compound, case, method, remark, "N 1s core ionization energy (relative to the vacuum level of the surface with no adsorbate, calibrated using one experimental peak) [eV]", N 1s binding energy shift relative to the substrate peak [eV], "N 1s XPS shift due to initial-state effects, measured from the substrate's own peak [eV]", N 1s final-state shift vs. the substrate line [eV]
(0001)-oriented β-Si₃N₄ with surface concentrations of 6.0 × 10¹⁴ NH₂/cm² and 6.0 × 10¹⁴ NH/cm², "surface N atom (bonded to H and Si, and to Si of the adsorbate; donating an H bond to N; level with the adsorbate-free surface's top heavy atom) beside the adsorbed product of the step N-Si(SiCl3)Cl2* + NH3 → N-Si(SiCl3)Cl(NH2)* + HCl (earlier: Si2Cl6 binds at N-H and loses Cl as HCl; SiCl3 = trichlorosilyl), adsorbed at an areal density of 0.67/nm²", r2SCAN ΔSCF on r2SCAN+rVV10 geometries, "its lab check passed, but had no case like this; the product may have lower forms", 401.56, 1.14, 0.82, 0.32